crystal & functional & remark & result \\
\hline
Fm-3m HfN(100) on Fm-3m ThN(111), fit 3 & r2SCAN+rVV10 & - & work of separation 3.21 J/m²; shortest distance across 2.05 Å; contact potential -2.36 eV \\
potassium tetrafluoroaluminate (102) [P4/mbm] deposited on tin selenide (100) [Pnma] & r2SCAN+rVV10 & - & work of separation 0.199 J/m²; shortest distance across 2.67 Å; interface dipole -0.479 eV \\
molybdenum(110) [Im$\bar{3}$m] deposited on iridium oxide (100) [P4$_2$/mnm], lattice match 2 & r2SCAN+rVV10 & - & work of separation 5.10 J/m²; shortest distance across 2.03 Å; contact potential -1.51 eV \\
calcium titanate (001) [Pnma] deposited on scandium(III) selenide (001) [Fddd] & r2SCAN+rVV10 & - & work of separation 1.30 J/m²; shortest distance across 1.92 Å; interface dipole -0.219 eV \\
lead tetrafluoride (001) [I4/mmm] deposited on titanium dioxide (100) [P4$_2$/mnm] & r2SCAN+rVV10 & - & work of separation 1.03 J/m²; shortest distance across 1.90 Å; interface dipole 2.06 eV \\
cadmium telluride (111)B [F$\bar{4}$3m] deposited on barium iodide (001) [Pnma] & r2SCAN+rVV10 & - & work of separation 0.434 J/m²; shortest distance across 2.85 Å; interface dipole 1.09 eV \\
Fm-3m Pt(111) on Pm-3m NbO(110), fit 3 & r2SCAN+rVV10 & - & work of separation 3.50 J/m²; shortest distance across 2.45 Å; contact potential 3.29 eV \\
magnesium chloride (0001) [P$\bar{3}$m1] deposited on indium(I) iodide (001) [Cmcm] & r2SCAN+rVV10 & - & work of separation 0.176 J/m²; shortest distance across 3.79 Å; interface dipole -0.144 eV \\
palladium(111) [Fm$\bar{3}$m] deposited on dicobalt silicide (001) [Pnma] & r2SCAN+rVV10 & - & work of separation 4.24 J/m²; shortest distance across 2.36 Å; contact potential 0.544 eV \\
lithium hexafluorozirconate (10$\bar{1}$1) [P$\bar{3}$1m] deposited on bismuth vanadate (110) [C2/c] & r2SCAN+rVV10 & - & work of separation 0.608 J/m²; shortest distance across 2.17 Å; interface dipole 1.98 eV \\
magnesium diboride (10$\bar{1}$1) [P6/mmm] deposited on molybdenum monoboride (001) [I4$_1$/amd] & r2SCAN+rVV10 & - & work of separation 3.74 J/m²; shortest distance across 1.76 Å; contact potential -1.10 eV \\
Ti$_5$Se$_4$(100) [I4/m] deposited on zirconia(111) [Fm$\bar{3}$m] & r2SCAN+rVV10 & this method failed a lab check: work of separation & work of separation 0.527 J/m² \\
magnesium chloride (0001) [P$\bar{3}$m1] deposited on cadmium telluride (111)B [F$\bar{4}$3m], lattice match 2 & r2SCAN+rVV10 & - & work of separation 0.205 J/m²; shortest distance across 2.78 Å; interface dipole -0.530 eV \\
tin dioxide (100) [P4$_2$/mnm] deposited on gallium oxide (10$\bar{1}$1) [R$\bar{3}$c] & r2SCAN+rVV10 & - & work of separation 1.64 J/m²; shortest distance across 1.88 Å; interface dipole 0.301 eV \\
gold(100) [Fm$\bar{3}$m] deposited on hafnium oxide (11$\bar{1}$) [P2$_1$/c], lattice match 2 & r2SCAN+rVV10 & this method failed a lab check: work of separation & work of separation 0.866 J/m² \\
platinum(110) [Fm$\bar{3}$m] deposited on rubidium tetrachlorozincate (001) [Pnma] & r2SCAN+rVV10 & this method failed a lab check: work of separation & work of separation 0.633 J/m² \\